Simulation summary

The reaction HCl(g) → HCl(surface, split or whole) on hydroxylated monoclinic HfO$_2$($\bar{1}$11) with 2.3 terminal and 2.3 bridging OH per nm², after adsorption of 3.1 HCl per nm² (1.31 nm² slab cell) was studied in RPA@PBEsol//r2SCAN+rVV10 (remark: not checked against measurements; a rebuilt layer, which a real surface needn't reach), where its mean reaction energy (from zero up to this coverage) equals -1.59 eV.
Within rev-vdW-DF2//r2SCAN+rVV10, the reaction HF(g) → F(surface) + 1/2 H2(g) on Mo(110), with half a layer of O in threefold hollows (2×1), after adsorbing 21.5 F per nm² (1.12 nm² cell) (remark: r2SCAN+rVV10 missed its lab check; a rebuilt layer, which a real surface needn't reach) is found to have a mean reaction energy (from zero up to this coverage) of -0.62 eV.
Within rev-vdW-DF2//r2SCAN+rVV10, the reaction OH(surface) + 1/2 F2(g) → F(surface) + 1/2 O2(g) + 1/2 H2(g) on hydroxylated anatase TiO$_2$(001) (4.7 terminal OH nm⁻²) after exchange of 4.7 OH nm⁻² for F (1.28 nm² slab cell) (remark: not checked against measurements) is found to have a mean reaction energy (from zero up to this coverage) of -0.61 eV.
The reaction NH2(surface) + 1/2 Cl2(g) → Cl(surface) + 1/2 N2(g) + H2(g) on AlN(0001) with 75% of the surface Al atoms terminated by NH$_2$ and 25% by NH$_3$, after replacement of 6.0 NH$_2$/nm² with Cl (1.00 nm² slab cell) was studied in RPBE//r2SCAN+rVV10 (remark: not checked against measurements; a rebuilt layer, which a real surface needn't reach; the polar slab has an unscreened field), where its mean reaction energy (from zero up to this coverage) equals -1.02 eV.
The reaction 1/2 Br2(g) → Br(surface) on Al(110) + 8.9 Br/nm² (adsorbed on the bare surface) (0.90 nm² slab cell) was studied in rev-vdW-DF2//r2SCAN+rVV10 (remark: r2SCAN+rVV10 missed its lab check; a rebuilt layer, which a real surface needn't reach), where its mean reaction energy (from zero up to this coverage) equals -1.89 eV and its mean reaction energy (from 6.7 per nm² up to this coverage) equals -1.70 eV.
The reaction HCl(g) → HCl(surface, split or whole) on initially bare C-type (bixbyite) In$_2$O$_3$(111) after HCl adsorption to a surface coverage of 10.1 per square nanometer (1.78 nm² slab cell) was studied in RPA@PBEsol//r2SCAN+rVV10 (remark: not checked against measurements; a rebuilt layer, which a real surface needn't reach), where its mean reaction energy (from zero up to this coverage) equals -1.12 eV.
Within RPBE//r2SCAN+rVV10, the reaction OH(surface) + 1/2 F2(g) → F(surface) + 1/2 O2(g) + 1/2 H2(g) on hydroxylated β-Ga2O3(010), with 5.8 terminal OH and 5.8 bridging OH per nm², after replacing 0.7 OH per nm² by F (1.37 nm² cell) (remark: not checked against measurements) is found to have a mean reaction energy (from zero up to this coverage) of -0.84 eV.
The reaction F(g) → F(surface) on initially bare NiAl(110), after adsorbing 1.1 F per nm² (0.92 nm² cell) was studied in rev-vdW-DF2//r2SCAN+rVV10 (remark: r2SCAN+rVV10 missed its lab check), where its mean reaction energy (from zero up to this coverage) equals -4.86 eV.
The reaction HCl(g) → HCl(surface, split or whole) on 4H-SiC(0001), with one H on each top Si atom, after adsorbing 1.0 HCl per nm² (0.98 nm² slab cell) was studied in RPBE//r2SCAN+rVV10 (remark: r2SCAN+rVV10 missed its lab check on metals; a rebuilt layer, which a real surface needn't reach; on the hexagonally stacked one of this polytype's two terraces), where its mean reaction energy (from zero up to this coverage) equals 0.77 eV.
The reaction OH(surface) + 1/2 Cl2(g) → Cl(surface) + 1/2 O2(g) + 1/2 H2(g) on Cl-exchanged α-cristobalite SiO$_2$(101) (initially 4.9 single silanols per nm², 4.9 OH per nm² replaced by Cl) (1.63 nm² slab cell) was studied in r2SCAN+rVV10 (remark: not checked against measurements), where its mean reaction energy (from zero up to this coverage) equals 1.72 eV.
The reaction N(g) → N(surface) on initially clean Ge(100)-p(2×2) with buckled dimers after adsorption of 9.4 N atoms per nm² (1.28 nm² slab cell) was studied in rev-vdW-DF2//r2SCAN+rVV10 (remark: r2SCAN+rVV10 missed its lab check on metals; a rebuilt layer, which a real surface needn't reach), where its mean reaction energy (from zero up to this coverage) equals -4.98 eV.
Within HSE06//r2SCAN+rVV10, the reaction H(surface) + 1/2 F2(g) → F(surface) + 1/2 H2(g) on H-terminated Si(110) surface, one H atop each top Si atom, after F substitution of 9.6 H nm⁻² (1.25 nm² slab cell) (remark: r2SCAN+rVV10 missed its lab check on metals) is found to have a mean reaction energy (from zero up to this coverage) of -3.65 eV.